First-principles data

* Hg4CdSSe4(010) surface (space group Imm2), 4.3 Å thick layer: HSE12s (remark: doubtful: it includes the strain energy of another functional's geometry) surface energy 0.2 J/m²